Formula	Space group	System	Method	Remark	Result
HCHO* → HCO* + H* step on the (0001) facet of Ru precovered with 1.3 COD per nm²	-	1.59 nm² cell, cod: 1,5-cyclooctadiene	rev-vdW-DF2	this method missed its lab check on clean surfaces' barriers; any barrier to entering the layer is left out	transition-state energy referenced to the vapor-phase reactant -1.19 eV
IrO2	P42/mnm	Hf migration by the vacancy mechanism, on Ir's site, paired with a vacancy of Ir	optB86b-vdW on r²SCAN geometries	not checked against measurements; a structure wasn't relaxed in its final electronic state; activation energies built on it missed their lab check	energy barrier for migration parallel to [001] 4.63 eV; upper limit on the migration energy for diffusion in all three dimensions 4.64 eV; energy of the highest solute–vacancy exchange transition state above the lowest-energy solute–vacancy pair 2.81 eV
(001)-oriented tetragonal P4mm BaTiO3 sandwiched between SrO-terminated SrRuO3(001) (bottom) and Pt(001) (top), with the electrodes shorted	-	17 cation layers ending in TiO2, cubic perovskite SrRuO3 and fcc Pt coherently strained to the film, ideal abrupt interfaces, single-domain, P ↓ spontaneously reversed from P ↑	HSE06 band edges on the r²SCAN+rVV10 line-up	this method missed its lab check; sensitive to spin; a band edge is near the Fermi level in r2SCAN+rVV10, so carriers may spill into the film	n-type SBH (polarization away from the interface) 0.78 eV; n-type SBH (polarization into the interface) 0.60 eV; depth of the valence-band maximum below the electrode Fermi level (P away from the interface) 2.55 eV; hole Schottky barrier height with polarization pointing toward the interface 2.73 eV
reaction SiH3N(CH3)2* → SiH2N(CH3)2* + H* on Si-terminated PtSi(011) (axes b < a < c) precovered with 3.8 CH2CHCH2 per nm²	-	lateral cell area: 1.58 nm²	rev-vdW-DF2	this method missed its lab check on clean surfaces' barriers; any barrier to entering the layer is left out	transition-state energy referenced to the vapor-phase reactant -0.05 eV
H-covered Si(110) surface, apart from the reacting sites	-	reaction F* + H* → HF(g) (recombinative desorption) at two top atoms that face each other across a trough (Si-F and Si-H), lateral cell area of 1.25 nm²	HSE06-D3(BJ)//r²SCAN+rVV10	not checked against measurements	energy of reaction to the separated products 3.15 eV; energy of reaction to the adsorbed products (desorption not included) 3.17 eV; E_des of the gaseous product -0.02 eV
reaction [VO(OH)3] + C4H6O6 ⇌ [VO(C4H4O6)(OH)(H2O)2] in aqueous solution	-	ligand, in any protonation state: L-tartrate	ωB97M-V/SMD//B3LYP-D4 with 12 explicit outer waters	not checked against measurements, and ωB97M-V/SMD's mean absolute error on binding constants is 2.5 log units	log K at 25 °C 3.0; standard Gibbs energy of reaction (ΔrG°) at 25 °C -17.2 kJ/mol
pristine (0001) face of beta-Si3N4	-	band of the symmetric N-C stretch of CH3 bonded to N (mixed with the rock of CH3 bonded to N; Si-N stretch of N bonded to two C and Si; one mode per cell) at the reacting site after the step SiMe3(NMe2) → SiMe3* + NMe2*, A_cell = 1.5 nm²	rev-vdW-DF2	the product may have lower forms	average bond length for the stretching mode 1.457 Å
HCHO* → CH2* + O* on Al/Ru-terminated RuAl(110)	-	-	optB88-vdW//rev-vdW-DF2	not checked against measurements	energy of reaction with all species adsorbed separately -0.81 eV